{"compound": "V₂Al", "space_group": "Cmcm, No. 63", "system": "+3% biaxial strain in the (010) plane", "method": "DFT-r2SCAN", "N(E) within ~0.2 eV of EF [states/eV per atom]": 0.961, "total energy per atom referenced to zero strain [meV per atom]": 13.89, "half-trace of the in-plane stress tensor (compression negative) [GPa]": 5.207}
{"compound": "Ta3Mo5", "space_group": "P4/mmm", "method": "r2SCAN+D3(BJ)+SOC", "N(E) within ~0.2 eV of EF [states/eV per atom]": 0.460}
{"compound": "LaAl₂Sb", "space_group": "P4/mmm, No. 123", "method": "DFT-HSE06", "N(E) within ~0.2 eV of EF [states/eV per atom]": 0.344, "arithmetic mean of the Voigt and Reuss shear moduli [GPa]": 39.73, "modulus of elasticity (Hill average) [GPa]": 98.35, "C11 [GPa]": 102.9, "C12 [GPa]": 47.84, "C13 [GPa]": 40.85}
{"compound": "Zr₅Ru₃", "space_group": "P4/mmm, No. 123", "system": "-0.75% uniaxial strain along [110]", "method": "WC", "N(E) within ~0.2 eV of EF [states/eV per atom]": 0.723}
{"compound": "Pb₄PBiO", "space_group": "I4mm, No. 107", "method": "DFT-PBEsol", "N(E) within ~0.2 eV of EF [states/eV per atom]": 0.209}
{"compound": "La₂Ir₂Cu", "space_group": "Immm, No. 71", "method": "DFT (LDA)", "N(E) within ~0.2 eV of EF [states/eV per atom]": 0.625}
{"compound": "W₂IrCo", "space_group": "I4/mmm, No. 139", "system": "on the lattice of W2IrRh", "method": "DFT-r2SCAN", "N(E) within ~0.2 eV of EF [states/eV per atom]": 0.475, "average vF [10⁵ m/s]": 6.227, "spin polarization ratio near the Fermi energy [%]": -14.06, "largest single-site spin moment (m_max) [μ_B]": 0.762, "free-carrier plasma energy averaged over all directions [eV]": 6.043, "intraband plasma energy for polarisation parallel to the basal plane [eV]": 6.481}
{"compound": "InZr₂Ti", "space_group": "P4/mmm, No. 123", "method": "OFR2", "N(E) within ~0.2 eV of EF [states/eV per atom]": 0.952, "average vF [10⁵ m/s]": 2.853}
{"compound": "Hf₂NbAlC₄", "space_group": "Pmmm, No. 47", "method": "r2SCAN+SOC", "N(E) within ~0.2 eV of EF [states/eV per atom]": 0.121}
{"compound": "Sc3C2", "space_group": "P-3m1", "method": "DFT-HSE06", "N(E) within ~0.2 eV of EF [states/eV per atom]": 0.216}
{"compound": "SnPbGe₃Si₃", "space_group": "Pm, No. 6", "system": "-1% biaxial strain in the (001) plane", "method": "PBEsol+SOC", "N(E) within ~0.2 eV of EF [states/eV per atom]": 0.085}
{"compound": "YNiSi", "space_group": "P4/nmm, No. 129", "method": "revTPSS", "N(E) within ~0.2 eV of EF [states/eV per atom]": 0.865}
{"compound": "MgYScIn", "space_group": "F4̄3m, No. 216", "method": "DFT-r2SCAN", "N(E) within ~0.2 eV of EF [states/eV per atom]": 0.713, "average vF [10⁵ m/s]": 2.986, "free-carrier plasma energy averaged over all directions [eV]": 2.828, "direction-averaged ρλ [10⁻¹⁶ Ω m²]": 20.83}
{"compound": "V₃Ru", "space_group": "Cmcm, No. 63", "system": "on the lattice of Ti3Ru", "method": "r2SCAN+rVV10", "N(E) within ~0.2 eV of EF [states/eV per atom]": 0.696}
{"compound": "Zr₂GaC", "space_group": "R3m, No. 160", "method": "BLYP", "N(E) within ~0.2 eV of EF [states/eV per atom]": 0.393, "average vF [10⁵ m/s]": 4.415}
{"compound": "Au₂CuSn", "space_group": "R3m, No. 160", "method": "DFT-PBEsol", "N(E) within ~0.2 eV of EF [states/eV per atom]": 0.351, "average vF [10⁵ m/s]": 9.522, "arithmetic mean of the Voigt and Reuss shear moduli [GPa]": 12.10, "modulus of elasticity (Hill average) [GPa]": 35.01, "C11 [GPa]": 141.0, "C12 [GPa]": 106.8}